{"compound": "gaseous BBr3⁺", "system": "doublet, cation of: boron tribromide", "method": "ωB97X-D3(BJ)", "minimum B–Br distance between central atom and ligand [Å]": 1.816, "largest B–Br separation between centre and ligand [Å]": 1.916, "smallest angle between two B–Br bonds at the same B atom [deg]": 96, "largest angle subtended at B by two Br atoms [deg]": 132}
{"compound": "gaseous BBr3(NCMe)⁺", "system": "doublet, cation of: (acetonitrile)tribromoboron", "method": "ωB97X-D3(BJ)", "minimum B–Br distance between central atom and ligand [Å]": 1.909, "largest B–Br separation between centre and ligand [Å]": 2.024, "d(B–N) [Å]": 1.529, "smallest angle between two B–Br bonds at the same B atom [deg]": 87, "largest angle subtended at B by two Br atoms [deg]": 118, "smallest angle subtended at boron by its bromine and nitrogen neighbours [deg]": 110}